crystal	symmetry	system	functional	result
T-CuLa₂O₄	I4/mmm, No. 139	-	DFT (r2SCAN)	mean Bader charge (La) 2.11 e; mean Bader charge (Cu) 1.14 e; mean Bader charge (O) -1.34 e
Cr₃O₉Sc	Cc, No. 9	-	r2SCAN+U	electron effective mass 7.30 electron masses
Au₄Zn₃Zr	R-3m, No. 166	-	DFT (r2SCAN)	electrons per atom (filled shells, Zr 4d) 3.2; band centre from the Fermi level (filled shells, Zr 4d) -2.55 eV; electrons per atom (filled shells, Au 5d) 9.7; band centre from the Fermi level (filled shells, Au 5d) -5.07 eV; electrons per atom (filled shells, Zn 3d) 10; band centre from the Fermi level (filled shells, Zn 3d) -7.70 eV
Ag₃Ba₂Pt	Fmmm, No. 69	-	DFT (r2SCAN)	states at the Fermi level per eV per atom of its element (Ba 5d) 0.45; states at the Fermi level per eV per atom of its element (Pt 5d) 0.22; states at the Fermi level per eV per atom of its element (Ag 4d) 0.036
AlPRu₂	Cmcm, No. 63	-	DFT (r2SCAN)	unscreened plasma energy of free electrons 3.72 eV; least unscreened plasma energy over polarisations 3.44 eV; lowest plasmon 22.83 eV; sunlight absorbed by an opaque piece 51 %; daylight through a 10 nm film 30 %; width of hyperbolic range 0.00 eV
B₂CaIrO₆	R-3, No. 148	193Ir Mössbauer resonance	DFT (r2SCAN)	isomer shift against Ir metal (Ir) -1.37 mm/s
CrLaTe₃	Pnma, No. 62	-	r2SCAN+rVV10	elastic constant (C44) 38.5 GPa; elastic constant (C55) 33.7 GPa; elastic constant (C66) 47.0 GPa
Ni2FeO2(BO3)	Pbam	-	r2SCAN+U	elastic constant (C44) 49.1 GPa; elastic constant (C55) 62.3 GPa; elastic constant (C66) 120 GPa